First-principles data

* β-trigermanium tetranitride, germanium-site nickel, 1 in every 18 substituted: PBEsol (remark: doubtful: the cell isn't fully relaxed) substitutional energy 3.9 eV
* Al1 Hf3 Ru4 in No. 166, hafnium-site zirconium (14-fold site), 1 in every 12 substituted: PET-MAD-S 1.6 (machine-learned potential) substitutional energy 0.2 eV
* orthorhombic PtSi in Pnma, Ag substituting for Si, 1 in 16: optPBE-vdW substitutional energy 0.5 eV
* ordered Mg0.5Zn0.5S0.5Se0.5 in No. 8, zinc-site copper (next to 1 S and 3 Se), 1 in every 8 substituted: LDA (remark: doubtful: it includes the strain energy of another functional's geometry) substitutional energy 1.8 eV